Calculations on a pair made of a substitutional fluorine impurity at the oxygen site and a substitutional zinc impurity at the gallium site (F_O–Zn_Ga) in beta-Ga2O3 (C2/m, monoclinic) (charge +1, spin 1/2, on the Ga site with 4 O at a mean 1.84 Å and the O site with 3 Ga at a mean 1.91 Å, about C1 symmetry, nucleus: Ga with 4 O at 1.82 to 1.90 Å, 1.9 Å from the atom with the most spin) with DD-PBE0 on HSE06 geometries yield an e²qQ/h for ⁶⁹Ga of 30.6 MHz and an atomic spin population (Voronoi partitioning) of -0.005 electrons.

Calculations on the gas-phase dissociative electron attachment e⁻ + Ge(hmds)(OH) → Ge(OH)⁻ + hmds (hmds: bis(trimethylsilyl)amido) with PBE0-D3(BJ)//ωB97X-D3(BJ) (remark: not checked against measurements) yield a thermodynamic threshold energy at 0 K of 3.14 eV.

Calculations on the V_O + 2H defect close to the interface of SiO2 on the polar faces of Al0.25Ga0.75N (1.0 Å on the a-SiO2 side of interface 1, Al0.25Ga0.75N(0001) metal face) with HISS (remark: one site in one model; includes a wider rearrangement of the stack; the passivant doesn't stay bonded at the defect; not checked against measurements) yield an Eb relative to 2 isolated H atoms (Eb > 0 if bound), EF at the valence band maximum of Al0.25Ga0.75N of 9.17 eV.

With optB88-vdW//rev-vdW-DF2, we obtain for the bond-breaking step CH3OH* → CH3O* + hydrogen adatom on molybdenum (110) with a preadsorbed PF3 density of 3.6 nm⁻² (1.12 nm² of surface per periodic cell) (remark: not checked against measurements) a reaction energy E_rxn, non-interacting separate adsorbates of -1.36 eV.

With ωB97X-D3(BJ), we obtain for Cl + B(CH3)3 → HCl + B(CH2)(CH3)2 (abstraction, gas phase) a r(Cl–H) for the bond formed in the second product of 1.28 Å, a Mayer bond order (MBO) of the newly formed Cl–H bond in the second product of 0.99 and a q(Cl) (Hirshfeld, second product) of -0.13 e.

Calculations on a substitutional scandium impurity at the aluminum site (Sc_Al) in cubic RuAl (Pm-3m, cubic) with RPBE on r2SCAN geometries (remark: not checked against measurements) yield a Sc impurity formation energy, referenced to bulk Sc and bulk Al of 0.37 eV.

Calculations on the reaction TiF4(g) + 7/2 SiHCl3(g) + 4 H2(g) → TiSi2(s) + SiHF3(g) + 1/2 SiF2(g) + 21/2 HCl(g) with optB88-vdW//rev-vdW-DF2 (remark: this method missed its lab check, putting depositions too far uphill) yield an electronic energy of reaction of 8.36 eV, a reaction Gibbs energy at 200 °C with all gaseous species at partial pressures of 1 bar of 5.98 eV, a reaction Gibbs energy at 300 °C with all gaseous species at partial pressures of 1 bar of 5.49 eV and a reaction Gibbs energy at 400 °C with all gaseous species at partial pressures of 1 bar of 5.01 eV.

Calculations on an Al atom (bonded to 3 Cl, and to 3 Cu of the surface) of intact adsorbed Al2Cl6 on Cu(111) (clean surface) (surface coverage 1.14 nm⁻²) with r2SCAN+rVV10 (remark: partly dissociated, with a bond stretched by over 18%; at best metastable, as a reacted form is lower) yield an Al-Cl bond length (min) of 2.18 Å, a longest Al–Cl bond length of 2.34 Å, a distance from Al to the nearest surface Cu atom of 2.50 Å, a maximum Al–Cu bond distance to the substrate of 2.62 Å and a perpendicular height above the outermost heavy atom of the adsorbate-free substrate of 2.1 Å.

Calculations on an unsupported (011) nanosheet comprising 12 cationic layers of orthorhombic Pca21-ZrO2 (polar axis ∥ c, adsorbate-free) with one-shot HSE06 on r2SCAN+rVV10 orbitals and geometries (remark: this method missed its lab check; it may have no barrier to the lower form; only metastable; the k-mesh can miss a band edge) yield an ionization energy from the bulk VBM at the positive polar surface of 6.06 eV and a bulk-based ionization potential (IP) of the negative polar face of 8.38 eV.

Calculations on a substitutional carbon impurity at the oxygen site (C_O) in ferroelectric orthorhombic HfO2 (on O bonded to 4 Hf at 2.18 Å on average, magnetization 0 μB per cell at charge +2 and 1 μB per cell at charge +1, not the lowest-energy form at charge +2) with DD-r2SCAN (remark: a lower electronic state was found; such values missed their lab check) yield a vertical photoluminescence energy for electron capture at charge +2 of 2.41 eV, a Franck-Condon photoionization energy for electron release from charge +1 of 5.32 eV, a vertical emission energy for radiative hole capture at charge state +1 of 1.55 eV and a vertical optical ionization energy, hole to the valence band, initial charge state +2 of 4.46 eV.

With RPBE//rev-vdW-DF2, we obtain for the reaction SiH4* → SiH3* + H* on Co/Si-terminated CoSi(100) precovered with 0.6 iPr-dad per nm² (1.56 nm² cell, iPr-dad: 1,4-diisopropyl-1,4-diazabutadiene) (remark: the saddle has no imaginary mode on a rigid slab; the saddle is mainly another motion than the bond's breaking) an activation energy of the reverse reaction from the separately adsorbed products of 0.44 eV and an apparent activation barrier, referenced to the gas-phase reactant of -0.41 eV.

With PBE0-D3(BJ)/SMD//B3LYP-D4, we obtain for the aqueous cleavage of the Ti-N bond of Ti(NH2)3-NHTi(NH2)3 (a cluster model of a nitrogen-rich nitride of Ti) by HO2⁻ (keeping its O-O bond) (3 additional explicit water molecules, 1 M etchant, pathway in which the metal first binds the incoming group) (remark: this method missed its lab check; the change with temperature is unreliable; the metal has fewer neighbors than in many solids, so may react far more easily than its film; the metal may hold too few waters; ωB97M-V's barriers on metals are below measured ones; forms with a further bridge, which can be much lower, were left out) a log₁₀(k_TST/s⁻¹) per bond (80 °C, [etchant] = 1 M) of 7.4.

With B2GP-PLYP-D3(BJ)//ωB97X-D3(BJ), we obtain for the gas-phase dissociative ionization e⁻ + Y(OH)(OiPr)2 → Y(OiPr)2⁺ + OH + 2 e⁻ (remark: not checked against measurements) a thermodynamic threshold energy at 0 K of 10.55 eV.

Calculations on a pair made of a substitutional gallium impurity at the hafnium site and an oxygen monovacancy (Ga_Hf–V_O) in ordered Hf0.5Zr0.5O2 (Pc, monoclinic) (polar orthorhombic phase, Hf and Zr in alternate (001) planes, charge 0, spin 1/2, on the O site with 2 Hf and 1 Zr at a mean 2.11 Å, about C1 symmetry, nucleus: O with 1 Ga at 1.99 Å and 2 Zr at 2.01 to 2.13 Å, 1.99 Å from the atom with the most spin) with r2SCAN on HSE06 geometries (remark: this charge is never the stable one; in a test radical the isotropic part was over 25% off the all-electron value) yield a ¹⁷O hyperfine coupling (Axx + Ayy + Azz)/3 of -30.0 MHz and a ¹⁷O anisotropic HFCC A_aniso (A∥ = A_iso + 2A_aniso) of -6.34 MHz.

Calculations on a pair made of a substitutional lithium impurity at the zinc site and a substitutional tungsten impurity at the indium site (Li_Zn–W_In) in monoclinic InGaZnO4 (P2/m, monoclinic) (Ga and Zn ordered in rows, charge +1, spin 1/2, on the In site with 6 O at a mean 2.19 Å, about C1 symmetry, nucleus: In with 6 O at 2.13 to 2.29 Å, 3.34 Å from the atom with the most spin) with r2SCAN on HSE06 geometries (remark: sensitive to the k-mesh) yield a ¹¹⁵In nuclear quadrupole coupling constant of 164 MHz and an atomic spin population (Voronoi partitioning) of 0.020 electrons.

Calculations on an In atom (bonded to 6 O at 2.12 to 2.30 Å) in amorphous In-Ga-Zn oxide (In:Ga:Zn = 3:1:1) (defect-free, quenched sample 7) with HSE06 on r2SCAN geometries (remark: such values missed their lab check, which had only other elements; a learned potential made the glass) yield a ¹¹⁵In nuclear quadrupole coupling constant (C_Q) of 235 MHz.